DFT results

- tetragonal Rh2WO6 (P42/mnm), Na interstitial: r2SCAN binding energy (BE) of one additional Na atom -0.11 eV, insertion voltage for a single Na atom -0.11 V, effective volume of one added sodium atom 8.4 Å³, net cell magnetic moment change ΔM for one added Na atom 0.00 μB
- monoclinic SiO2 (C2/m), Na interstitial: r2SCAN binding energy (BE) of one additional Na atom -0.92 eV, insertion voltage for a single Na atom -0.92 V, effective volume of one added sodium atom -24.3 Å³, net cell magnetic moment change ΔM for one added Na atom 1 μB
- MnCuAs (Pnma), interstitial Na: r2SCAN (remark: may include the filling of a band, with the framework broken) binding energy (BE) of one additional Na atom -2.29 eV
- ThFeAsN (P4/nmm), interstitial Na: r2SCAN (remark: may include the filling of a band) binding energy (BE) of one additional Na atom -2.92 eV, insertion voltage for a single Na atom -2.92 V
- inverse spinel MgGa2O4 (Imma), Na interstitial: r2SCAN (remark: may include the filling of a band, with the framework broken) binding energy (BE) of one additional Na atom -3.11 eV
- orthorhombic RuSi2 (Cmce), Na interstitial: r2SCAN (remark: may include the filling of a band) binding energy (BE) of one additional Na atom -4.34 eV, insertion voltage for a single Na atom -4.34 V
- tetragonal RbFe2P2 (I4/mmm), Na interstitial: r2SCAN (remark: may include the filling of a band) binding energy (BE) of one additional Na atom -0.99 eV, insertion voltage for a single Na atom -0.99 V
- orthorhombic Lu2W3O12, Na interstitial: r2SCAN binding energy (BE) of one additional Na atom 0.18 eV, insertion voltage for a single Na atom 0.18 V, effective volume of one added sodium atom 2.1 Å³, net cell magnetic moment change ΔM for one added Na atom 1 μB
- Ruddlesden–Popper Ba3Zr2O7, Na interstitial: r2SCAN (remark: may include the filling of a band) binding energy (BE) of one additional Na atom -2.68 eV, insertion voltage for a single Na atom -2.68 V
- rhombohedral ordered MgTe0.5Se0.5 (R3m), Na interstitial: r2SCAN+rVV10 (remark: may include the filling of a band) binding energy (BE) of one additional Na atom -1.00 eV, insertion voltage for a single Na atom -1.00 V
- tetragonal ZnIn2GeN4 (I-42m), Na interstitial: r2SCAN (remark: with one Zn atom pushed out of its site, may include the filling of a band, with the framework broken) binding energy (BE) of one additional Na atom -2.38 eV
- cubic ordered In0.125Ga0.875Sb (F-43m), Na interstitial: r2SCAN+rVV10 binding energy (BE) of one additional Na atom -0.30 eV, insertion voltage for a single Na atom -0.30 V, effective volume of one added sodium atom 29.3 Å³, net cell magnetic moment change ΔM for one added Na atom 0.00 μB